Simulation summary

According to HSE06 + spin-orbit coupling, triclinic CsGeTaS5 in P-1 has a carrier concentration n = p in the undoped material at 900 K of 7.9e+15 cm^-3.

At the r2SCAN+rVV10 level, Al2Te5 in C2/m (at 600 K) shows a κ_lat (a axis) of 0.38 W/(m·K), a κ_lat (b axis) of 3.1 W/(m·K) and a c-axis lattice thermal conductivity of 0.60 W/(m·K).

At the r²SCAN level, tetragonal K2Na(NH2)3 in P42/m shows a root-mean-square displacement of K along one axis at 0 K of 0.069 angstrom, a root-mean-square displacement of Na along one axis at 0 K of 0.071 angstrom, a root-mean-square displacement of N along one axis at 0 K of 0.084 angstrom and a root-mean-square displacement of H along one axis at 0 K of 0.173 angstrom.

At the r²SCAN level, orthorhombic NiPtCuGa in Pmmm shows a plasma frequency of 4.1 eV, a ⟨v_F²⟩^(1/2) of 0.55 ×10⁶ m/s, a N(EF) for both spins of 0.28 per eV per atom, an electron–phonon mass-enhancement parameter λ of 0.16, an electron–phonon transport coupling constant λtr of 0.19 and an energy below which phonons contribute 50% of the transport coupling constant λtr of 13 meV.

At the r²SCAN level, beta-Si3N4 in P63/m shows an elastic compliance sum S11 + S12 at 0 K of 1.72 1/TPa, an elastic compliance constant s13 at T = 0 K of -0.34 1/TPa and an elastic compliance constant s33 at T = 0 K of 1.92 1/TPa.

According to HSE, BaHfSi3O9 in P-6c2 has a clamped-ion dielectric permittivity ε(∞) of 2.73, a refractive index of 1.65, a birefringence magnitude of 0.000, a normal-incidence reflectance below the band gap of 0.061 and an electronic polarizability volume of 17.4 Å³ per formula unit.

At the r2SCAN+rVV10 and r2SCAN level, orthorhombic Ba4Ag4Si2Te9 in Pbam shows a mean longitudinal optical phonon energy of 14 meV.

At the r²SCAN level, orthorhombic Zn2SnSiN4 in Pmn21 shows a maximum thickness-shear electromechanical coupling coefficient k² of 3.3 %, a highest transverse thin-film piezoelectric coefficient e31,f of 0.77 C m⁻² and a max. energy harvesting FoM of 5.9 GPa.

At the r²SCAN level, tetragonal CaGaN in P4/nmm shows an ωp (E ∥ a) of 5.0 eV and a Drude plasma energy ħω_p in the c direction of 1.9 eV.

At the r2SCAN + spin-orbit coupling level, conduction-band electrons in trigonal Ba2SrS3 in P-3m1 shows a 600 K Seebeck coefficient when doped to 1e+18 carriers per cubic centimeter of -593 μV K⁻¹, a 600 K Seebeck coefficient when doped to 1e+19 carriers per cubic centimeter of -395 μV K⁻¹, a 600 K Seebeck coefficient when doped to 1e+20 carriers per cubic centimeter of -205 μV K⁻¹ and a 600 K Seebeck coefficient when doped to 1e+21 carriers per cubic centimeter of -62 μV K⁻¹.

At the PBEsol + spin-orbit coupling level, tetragonal ordered IrGa0.5Al0.5 in P4/mmm shows a plasma frequency of 4.3 eV, a ⟨v_F²⟩^(1/2) of 0.63 ×10⁶ m/s, a N(EF) for both spins of 0.25 per eV per atom, an electron–phonon mass-enhancement parameter λ of 0.19, an electron–phonon transport coupling constant λtr of 0.18 and an energy below which phonons contribute 50% of the transport coupling constant λtr of 11 meV.

According to r²SCAN, fluoroperovskite CsCaF3 has a constant-volume specific heat capacity at 298 K of 0.496 J g⁻¹ K⁻¹.

According to r²SCAN, monoclinic SmZrF7 in P21 (calculated at 300 K) has a phonon frequency below which 50% of the heat is carried of 60 cm-1 and a phonon frequency below which 90% of the heat is carried of 207 cm-1.

At the r2SCAN+rVV10 level, hexagonal SnBr2 in P63/m (remark: without LO-TO splitting) shows a highest Γ-point phonon frequency of 182 cm-1.

According to r2SCAN+U, Nd2NiO4 in P42/ncm has a root-mean-square displacement of Nd along one axis at 298 K of 0.072 angstrom, a root-mean-square displacement of Ni along one axis at 298 K of 0.069 angstrom and a root-mean-square displacement of O along one axis at 298 K of 0.090 angstrom.

According to r²SCAN, alpha-Ti in P63/mmc has an average linear thermal expansion coefficient at 300 K of 7.3 10⁻⁶/K, a mean αL (300–1000 K) of 7.9 10⁻⁶/K, a full-QHA average linear expansion coefficient α at 300 K of 7.4 10⁻⁶/K, an electronic contribution to the thermal expansion coefficient of 0.2 10⁻⁶/K, a mean Gruneisen coefficient γ(300 K) of 1.10 and a (∂P/∂T)_V at 300 K of 2.5 MPa/K. In experiments on it, the linear thermal expansion coefficient is 8.2 10⁻⁶/K (hexagonal) and the Grüneisen parameter is 1.09 (zero-pressure value).

At the r²SCAN level, zircon-type HfSiO4 shows a clamped-ion dielectric permittivity ε(∞) of 3.70, an ε_ionic of 7.93, a refractive index of 1.92, a birefringence magnitude of 0.053, a normal-incidence reflectance below the band gap of 0.100 and an electronic polarizability volume of 7.32 Å³ per formula unit. In experiments on HfSiO4 (phase not stated), the electronic permittivity is 3.8.

According to r2SCAN+rVV10, CuPt-type In0.5Ga0.5As (calculated at 600 K) has a lattice contribution to the thermal conductivity of 8.4 W/(m·K), a lattice thermal conductivity without isotope scattering of 8.4 W/(m·K), a lattice thermal conductivity of a polycrystal with 100 nm grains of 4.8 W/(m·K), a thermal diffusivity of the lattice of 5.2 mm²/s, a heat capacity at constant volume (Cv) of 1.61 MJ/(m³ K) and a heat-capacity-weighted relative anharmonic linewidth (% of phonon frequency) of 1.9.

At the HSE level, orthorhombic Gd5Y3O12 in I212121 shows a clamped-ion dielectric permittivity ε(∞) of 3.62, a refractive index of 1.90, a birefringence magnitude of 0.000, a normal-incidence reflectance below the band gap of 0.097 and an electronic polarizability volume of 34.4 Å³ per formula unit.

According to r2SCAN+rVV10, orthorhombic RbTl4Cl5 in Immm (remark: has imaginary modes; without LO-TO splitting) has a highest Γ-point phonon frequency of 156 cm-1.

At the r²SCAN level, chalcopyrite InGaP2 in I-42d (at 300 K) shows a κ_lat (a axis) of 43 W/(m·K), a κ_lat (b axis) of 43 W/(m·K) and a c-axis lattice thermal conductivity of 38 W/(m·K).

According to r2SCAN+U and HSE06, orthorhombic Fe2OF3 in Amm2 has a C44 of 22.2 GPa, a C55 of 32.4 GPa and a C66 of 59.7 GPa.

At the r2SCAN+rVV10 and r2SCAN level, monoclinic KYGeS4 in P21 (remark: signs depend on the cell's orientation) shows a piezoelectric coefficient e34 of -0.06 C m⁻² and a piezoelectric coefficient e36 of 0.03 C m⁻².

At the r2SCAN + spin-orbit coupling level, hole-type charge carriers in tetragonal Zr2RuPdSb2 in I-42d (remark: The undoped crystal's own electrons and holes change the coefficient by 10 μV/K or more up to 10¹⁹ per cm³ at 900 K, and the second set's often at heavier doping and lower temperature too. Those values hang on the gap, and on giving electrons and holes the same relaxation time. HSE06 gives these bands a gap of 1.14 eV) shows a peak thermoelectric power factor per relaxation time at 300 K of 28 ×10¹⁰ W/(m K² s), a peak thermoelectric power factor per relaxation time at 600 K of 66 ×10¹⁰ W/(m K² s) and a peak thermoelectric power factor per relaxation time at 900 K of 87 ×10¹⁰ W/(m K² s).

At the r2SCAN+U level, Y2FeAlO6 in P21/c (at 600 K) shows a κ_lat (a axis) of 3.9 W/(m·K), a κ_lat (b axis) of 3.5 W/(m·K) and a c-axis lattice thermal conductivity of 4.0 W/(m·K).

At the r²SCAN level, Bi2W3O10(TeO3)2 in C2/c shows a frequency of the highest polar LO mode of 968 cm-1.

According to HSE06 + spin-orbit coupling, monoclinic SrP3 in C2/m has an intrinsic Seebeck coefficient at 600 K with DOS scattering of -617 μV K⁻¹ and an intrinsic Seebeck coefficient at 900 K with DOS scattering of -380 μV K⁻¹.

At the r2SCAN+rVV10 level, rhombohedral Mg2SeBr2 in R-3m shows a maximum phonon frequency of 338 cm-1, an average phonon frequency ⟨ω⟩ of 158 cm-1, a Debye temperature from the first moment of the phonon density of states of 303 K, a width of the largest phonon bandgap of 24 cm-1, a ZPE of 29.4 meV atom⁻¹ and a constant-volume specific heat capacity at 298 K of 0.410 J g⁻¹ K⁻¹.

According to r2SCAN+U and HSE06, CaLaMo2O8 in I-4 has a total (electronic + ionic) dielectric constant of 15.1.

At the r²SCAN level, rhombohedral Cr4SnSe8 in R-3m (calculated at 300 K) shows a median mean free path (MFP) of heat-conducting phonons of 20 nm, a κ-weighted median phonon speed of 1.8 km/s and a median τ of heat-carrying phonons of 10 ps.

At the r²SCAN level, rhombohedral Y3InO6 in R-3 shows a constant-volume specific heat capacity at 298 K of 0.421 J g⁻¹ K⁻¹.

According to HSE06 + spin-orbit coupling, In2GeSe4 in C2/m has a thermopower S at 300 K (undoped, direction of third-highest electrical conductivity) of -728 μV K⁻¹, a thermopower S at 600 K (undoped, direction of third-highest electrical conductivity) of -404 μV K⁻¹ and a thermopower S at 900 K (undoped, direction of third-highest electrical conductivity) of -305 μV K⁻¹.